PrTeI [Pmmn] / DFT-HSE06 (remark: 4f levels left out) / computed least direct gap 0.94 eV / computed band gap with spin-orbit coupling 0.81 eV / computed least direct gap with spin-orbit coupling 0.81 eV
CaLaCoO4 [I4mm] / DFT-HSE06 / computed least direct gap 3.09 eV / computed band gap with spin-orbit coupling 2.75 eV
BaPb2(CO3)2F2 [R-3m] / GW (G0W0 from r2SCAN) / computed least direct gap 6.52 eV / quasiparticle weight at valence top 0.80 / quasiparticle weight at conduction bottom 0.84 / computed band gap with spin-orbit coupling 6.08 eV / computed least direct gap with spin-orbit coupling 6.12 eV
LaAcCr2O8 [I-4m2] / DFT-HSE06 / computed least direct gap 2.22 eV / computed band gap with spin-orbit coupling 2.22 eV